| Crystal | Space group | System | Theory | Remark | Result |
|---|---|---|---|---|---|
| antipolar Pbca phase of ZrO$_2$ with 3.12% of anion sites occupied by N and 1.56% of O sites left vacant for charge compensation | - | clamped to the polar phase's (001) plane at -2% biaxial strain, in its own lowest orientation, Zr32O61N2 cell | HSE06 on r2SCAN+rVV10 geometries | not checked against measurements | HOMO offset relative to the polar Pca2_1 film, with levels aligned at the anions 0.09 eV; conduction band edge relative to that of the polar Pca21 film, with levels aligned at the anions -0.08 eV |
| hexagonal AlV$_2$C | P6$_3$/mmc | point defect $\mathrm{Nb_{Al}}$ | DFT-r2SCAN | - | Nb magnetic moment 0 μ_B; relaxation volume 4.1 Å³; d$_{min}$(Nb-V) 2.75 Å; d$_{min}$(Nb-Al) 2.88 Å |
| rhombohedral perovskite AlLaO$_3$ | - | $\mathrm{F_{O}}$–$\mathrm{N_{O}}$, in its lowest form at each charge | DFT-r2SCAN | rough, as the host's stress is far from linear; not checked against measurements | lowest eigenvalue of the elastic dipole tensor in charge state 0 (positive for lattice expansion) 1.8 eV; intermediate eigenvalue of the elastic dipole tensor in charge state 0 (positive for lattice expansion) 2.6 eV; highest principal component of the elastic dipole tensor, P$_{max}$ (charge state 0, positive for expansion of the host) 7.2 eV |
| monoclinic Al$_3$YN$_4$ | Cm | point defect $\mathrm{Re_{Al}}$, an ordered alloy, on the 2a site with 4 N neighbours at a mean 1.96 Å | G0W0@r2SCAN + r2SCAN relaxation energies | spin-orbit coupling matters here, and is left out; less sure for a partly filled d or f shell; a charge may not be stable; the host's gap may be too narrow; not converged with the cell's size; not checked against measurements | transition level ε(-2/-1) measured from the VBM 3.63 eV |
| Mo(110)-(2×1)-O, 0.5 ML O in threefold hollow sites | - | one impact of a neutral 15 eV Ar atom, incident along the normal, aimed at a point 0.1 Å from the middle of the widest gap between the top atoms, on a line that passes 1.57 Å from Mo 0.1 Å below the top and 1.60 Å from Mo 0.1 Å below the top, slab at 0 K, depths below the host's highest atom, negative above it | r2SCAN molecular dynamics | one trajectory, not a mean | potential energy change ΔV at 1.3 fs along the trajectory -0.04 eV; potential energy change ΔV at 8.9 fs along the trajectory 0.00 eV; potential energy change ΔV at 16.6 fs along the trajectory 0.38 eV; potential energy change ΔV at 24.5 fs along the trajectory 1.82 eV; potential energy change ΔV at 33.1 fs along the trajectory 6.11 eV; potential energy change ΔV at 40 fs along the trajectory 10.42 eV |
| clean Si$_{0.5}$Ge$_{0.5}$(100)-p(2×2) with buckled dimers | - | surface Si atom (bonded to Si and 2 Ge, and to N of the adsorbate; 0.5 Å below the adsorbate-free surface's top heavy atom) beside intact adsorbed trisilylamine, coverage 0.82 per nm² | PBEsol ΔSCF on r2SCAN+rVV10 geometries | its lab check passed, but had no case like this; one random arrangement of the alloy; at best metastable, as a reacted form is lower | binding energy E$_b$ of the silicon 2p3/2 level with respect to the vacuum level of the surface without adsorbates (calibrated to one measured line) 104.99 eV; ΔBE(Si 2p3/2) vs. the substrate peak 0.70 eV |
| Pt | - | diffusion of platinum-site zinc via platinum vacancies, path: the lowest for long-range travel | DFT-PBEsol | a rival form or path lies close; this method missed its lab check | lowest eigenvalue of the saddle-point elastic dipole tensor relative to the orientation-averaged ground state (positive for lattice expansion) 0.5 eV; second-largest eigenvalue of the migration dipole tensor P$_{sad}$ − ⟨P$_{gs}$⟩, ground state averaged over its orientations, positive sign for dilation 3.5 eV; highest principal value of the activation elastic dipole tensor (saddle point minus orientation-averaged ground state, positive for expansion) 12.1 eV |
| H-precovered AlN(0001), reaction site excepted | - | reaction NH3(g) + C2H5* → NH2* + C2H6(g) (exchange with a surface group; the molecule's H atom bonds to the surface group's C atom, and the rest of the molecule stays on the surface) at a surface Al atom, H on three top atoms in four, a neighbouring Al bears H, 1.00 nm² cell | HSE06-D3(BJ)//r2SCAN+rVV10 | not checked against measurements | adsorption energy before reaction, E(adsorbed) − E(separated) -2.55 eV; reaction energy from separated reactants to separated products -1.30 eV; ΔE$_{rxn}$ from the separated reactants to the adsorbed products, prior to desorption -2.03 eV; desorption energy of the gaseous product 0.73 eV |
| reaction AlH(acac)* → Al(acac)* + H* on Al-terminated Ni2Al3(10-11) | - | acac: acetylacetonate | harmonic transition-state theory on r2SCAN+rVV10//rev-vdW-DF2 | the same calculation in rev-vdW-DF2 missed its lab check on barriers; an earlier saddle may be higher | log₁₀ of the forward rate constant k$_f$ (s⁻¹) at 200 °C 5.9; log₁₀ of the forward rate constant k$_f$ (s⁻¹) at 300 °C 7.2; log₁₀ of the forward rate constant k$_f$ (s⁻¹) at 400 °C 8.2; log₁₀(k_−1/s⁻¹), reverse step, per site with θ = 1 for each reacting adsorbate, T = 300 °C 10.1 |
| hexagonal AlTa$_2$C | P6$_3$/mmc | point defect $\mathrm{Sc_{Al}}$ | DFT-r2SCAN | not checked against measurements | defect formation energy of dissolved Sc, chemical potentials fixed by bulk Sc and bulk Al 0.68 eV |
| hydroxylated α-Al$_2$O$_3$(1-102) with 4.1 terminal and 4.1 bridging OH per nm² | - | etch step *Al + *OH + HF(g) + HF(g) → *Al-F + HF(g) + H2O(g) (HF turning OH into H2O, with a second HF as the proton's relay), 1.22 nm² cell | HSE06-D3(BJ)//r2SCAN+rVV10 | not checked against measurements | reaction energy from separated reactants to separated products -0.52 eV; ΔE (separated reactants → adsorbed products) -3.25 eV; energy cost of releasing both volatile products from the surface into the gas phase 2.73 eV |
| clean (0001) surface of cobalt | - | surface Co atom (bonded to H and 9 Co; level with the adsorbate-free surface's top heavy atom; one of 4 alike) beside reacted H2Se (split into Se (on Co) and 2 × H (on Co)), coverage 1.19 per nm² | r2SCAN+rVV10 | other products may be lower | d(Co–H) 1.72 Å; shortest Co–Co bond 2.41 Å; longest Co–Co bond length 2.48 Å |
| dissociation of gaseous Mn(SiH$_3$)(CO)$_4$ into Mn(SiH$_3$)(CO)$_3$ and CO | - | - | PBE0-D3(BJ)//ωB97X-D3(BJ) | not checked against measurements; the double hybrid and the other functionals disagree; a ground state's spin is unsure | ΔE$_{diss}$(0 K) 1.53 eV |
| ZnO | - | $\mathrm{Va_{Zn}}$–$\mathrm{H_{i}}$, net spin 1 μB at charge 0 and 0 μB at charge -1 | DFT-HSE06 | such values missed their lab check | effective phonon frequency ħΩ for charge state 0 in the 0/-1 configuration coordinate diagram 23 meV; ΔE$_{rel}$ at q = -1, initial geometry q = 0 0.87 eV; Huang–Rhys factor in charge state -1, starting from the geometry of charge state 0 26; effective phonon frequency ħΩ for charge state -1 in the 0/-1 configuration coordinate diagram 29 meV; PL band width W(0 K) for electron capture by the 0 state 0.44 eV |
| amorphous oxide with a metal composition of In:Ga:Zn = 2:1:2 | - | Zn atom (neighbours O at 1.90, 1.95, 2.04 and 2.10 Å; nearest metal Zn at 3.03 Å), defect-free, quenched sample 5 | DFT-r2SCAN | not checked against measurements; a learned potential made the glass | initial-state zinc 1s core-electron binding energy minus its mean value in the film without defects 0.18 eV |
| 6-cation-layer CeO$_2$(111) slab (fluorite, Fm-3m) in vacuum | - | 1×2 cell, bare, doped with 2 Gd for Ce and 1 O vacancy per 102 Å² cell, dopants in the outermost cation layer | r2SCAN+rVV10 | not checked against measurements | average bond-vector distortion on doping, cation layer 1 counted from the dopant side 0.26 Å; average bond-vector distortion on doping, cation layer 2 counted from the dopant side 0.06 Å; average bond-vector distortion on doping, cation layer 3 counted from the dopant side 0.02 Å; average bond-vector distortion on doping, cation layer 4 counted from the dopant side 0.01 Å; average bond-vector distortion on doping, cation layer 5 counted from the dopant side 0.00 Å; average bond-vector distortion on doping, cation layer 6 counted from the dopant side 0.00 Å |
| monolayer of HfSe$_2$ atop a polar In$_2$Te$_3$ monolayer isostructural with α-In$_2$Se$_3$ | - | 2×2 on √3×√3 cells, rotated by 30°, the polar layer strained to fit, as the polar layer's dipole switches from away from HfSe2 to toward it | optB86b-vdW | not checked against measurements; rough, as the gap is nearly or fully closed; sensitive to the choice of valence shells | (E$_{final}$ − E$_{initial}$)/A 0.38 meV Å⁻² |
| second intermediate in the aqueous cleavage of the Ge-Ge bond of Ge(OH)2-Ge on an edge of a ten-atom cage cut from germanium and capped with H, as on a (100) face (a cluster model of germanium) by F⁻ | - | 3 further explicit waters, etchant at 1 mol/L, associative path; at this point: with the bond broken and a new group on the center | B3LYP-D4/C-PCM | - | Ge-Ge bond distance (bond to the leaving group) 4.307 Å; length of the new Ge-F bond 1.802 Å; angle between the newly bound group and the leaving group at the reaction center 142 ° |
| orthorhombic Al$_3$Ni$_5$ | Cmmm | N_Al-derived rearranged defect, begun on the 4j Al site, with the a axis shorter than b | DFT-PBEsol | not checked against measurements; a host atom left its site as it relaxed | defect formation energy relative to the lowest-energy N site at the Ni-rich limit where a native defect becomes spontaneous 0.83 eV; defect formation energy relative to the lowest-energy N site at the Al-rich limit where a native defect becomes spontaneous 1.40 eV; formation energy relative to the most stable N site, at the midpoint of the chemical potential range 1.12 eV |
| CuInP2S6-type monolayer of CuBiP2S6 in its polar form | - | the polar form is taken with its dipole pointing up, in an applied vertical field D/ε0, positive upward, atoms held fixed | r2SCAN+rVV10 | not checked against measurements | area-normalized OOP electronic polarizability over ε_0 (slope of the potential step ΔV vs. applied field) 5.21 Å |
| amorphous oxide with a metal composition of In:Ga:Zn = 2:3:1 | - | O atom (of a hydroxyl; neighbours Ga at 1.93 Å (which has 4 O), Ga at 2.17 Å (5 O); H at 0.971 Å; 0.97 Å from the defect) at interstitial H (charge +1; as a hydroxyl; nearest metals Ga at 2.4 Å, Ga at 2.7 Å, Ga at 2.7 Å, Ga at 3.4 Å and In at 3.5 Å), 1 eV broadening, energy scale calibrated to ZnO's measured peak | LAK with a full core hole on r2SCAN geometries | such values missed their lab check; a learned potential made the glass | O K-edge absorption threshold (taken at a cross-section of 0.25 Mb) 533.95 eV; center of gravity of the O K-edge absorption from 528 to 548 eV 539.17 eV; position of the 1st of 3 absorption peaks at the O K edge 536.3 eV; energy of the 2nd of 3 maxima in the oxygen K-edge X-ray absorption spectrum 539.6 eV; O K-edge XANES peak position (peak 3 of 3) 543.7 eV |
| hydrolytic transition state of the Hf-O bond of cluster Hf(OH)F$_2$-OHf(OH)$_3$ (HfO$_2$ model) in water | - | 3 further explicit waters, in pure water, hydrolysis; at this point: Hf-O breaks | B3LYP-D4/C-PCM | - | Hf–O(leaving group) distance 3.226 Å; imaginary frequency magnitude 93 cm-1 |
| lone Pb adatom on TiN(111) with a complete NH adlayer where the next N atoms would sit | - | - | RPBE | the same calculation in r2SCAN+rVV10 missed its lab check on metal adatoms; an idealized termination | adsorption energy relative to the free atom (negative = bound) -1.029 eV |
| monoclinic HfO$_2$ | - | $\mathrm{S_{O}}$–$\mathrm{Ti_{Hf}}$, charge +1, spin 1/2, on the O site with 3 Hf at a mean 2.08 Å, about C1 symmetry, nucleus: O with 3 Hf at 2.07 to 2.13 Å, 3.05 Å from the atom with the most spin | DFT-HSE06 | this charge is never the stable one | ¹⁷O principal hyperfine coupling constant (smallest in magnitude) -2.45 MHz; ¹⁷O principal hyperfine coupling constant (middle by magnitude) -2.49 MHz; largest-magnitude principal value of the ¹⁷O hyperfine tensor -14.2 MHz; A$_{iso}$^core(¹⁷O) 3.06 MHz |
| tetragonal Al$_3$Ti | I4/mmm | vacancy-mediated migration of niobium, starting from Nb on Al's site and a vacancy of Al, whose lowest pair has Nb moved to Ti's site | DFT-r2SCAN | not checked against measurements; the host rearranges differently round the pair and the lone vacancy | solute–vacancy binding enthalpy at 0 K (positive when the pair is bound) 0.51 eV |
| a Ga dangling bond (backed by three N) with added NH2 near the interface of SiO2 on the polar faces of GaN | - | 0.6 Å into the GaN from interface 1, the Ga face, (0001), of GaN against SiO2 | TASK | one site in one model; one charge is only metastable; a lower structure may be missing; the passivant also bonds to other atoms; its depth differs with its charge; the same calculation in HSE06 missed its lab check | +2/0 CTL relative to the GaN VBM -0.11 eV; +1/0 CTL relative to the GaN VBM -0.42 eV |
| interstitial Fe in organosilicate glass (SiCOH) with a methyl-to-Si ratio of 1 | - | charge +2, Fermi level at mid-gap, mean over cells' lowest sites | DFT-r2SCAN | not checked against measurements; the glass is a bond-switching model | solution energy referenced to bulk Fe 4.44 eV; solution energy (atomic Fe reference) -0.18 eV |
| Si on C's site near the interface of SiO2 on 4H-SiC(1-100) | - | 2.1 Å into the 4H-SiC from interface 2, at a site bonded to 4 Si | DFT-HSE06 | one site in one model; shallow levels aren't counted; includes a wider rearrangement of the stack; its rebonding leaves an atom further out short of a bond; its depth differs with its charge | favored charge state with the Fermi energy at the 4H-SiC VBM 4 e; stable charge state at the CBM of 4H-SiC 0.00 e |
| Si$_{28}$B$_{24}$N$_{54}$C$_8$H$_{10}$ model of amorphous SiBCN with 8 at.% hydrogen | - | reaction B-C + CH3OH → B-OCH3 + H-C of one molecule with one B-C bond, at one 1.55 Å bond picked as typical, with the attacked B bonded to 2 N and 1 C, and the leaving C to 2 B and 2 Si at angles of 99°, 111° and 118° to the bond, in the product | r2SCAN+rVV10 | the glass is a bond-switching model | net Bader charge of the boron atom under attack 2.32 e; net Bader charge on the departing C -2.15 e; AIM charge on the oxygen atom from the reactant molecule -1.39 e; partial charge (Bader) on the transferred H 0.04 e |
| wurtzite BeO | P6$_3$mc | point defect $\mathrm{Pt_{i}}$ | r2SCAN with HSE06 band edges | a lower state may be missing | ZPL position for electron capture by a center of charge +1 5.97 eV; relaxation energy E$_{rel}$ (electron capture, initial charge +1) 1.15 eV; mean phonon energy of the q → q − 1 electron-capture transition with q = +1 104 meV; lower bound on the Huang–Rhys factor S for electron capture in charge state +1 11.0; classical barrier for nonradiative electron capture in the +1 charge state 5.07 eV; PL band width W(300 K) for electron capture by the +1 state 0.83 eV |
| solid Mg(C6H8B)2 (C6H8B has SMILES CB1C=C[CH-]C=C1) | - | molecular crystal, space group P21/c, 2 formula units per primitive cell | rev-vdW-DF2 | - | mass per unit volume 1.132 g/cm³; lattice parameter along the unique axis 8.190 Å; lowest optic mode frequency at the Brillouin-zone centre 25 cm-1 |
| MoO$_2$Br$_2$* → MoO$_2$Br* + Br* on Mo-precovered, Si-terminated tetragonal MoSi$_2$(112) (19.4 Mo/nm²) | - | 1.24 nm² cell | r2SCAN+rVV10//rev-vdW-DF2 | the same calculation in rev-vdW-DF2 missed its lab check on clean surfaces' barriers; the surface itself rearranges; an adsorbed state may be short-lived; it may split as it lands; the layer rearranges into a lower form than its reference; only an estimate, as no saddle converged | forward barrier E$_a$,fwd, referenced to the adsorbed reactant 0.33 eV |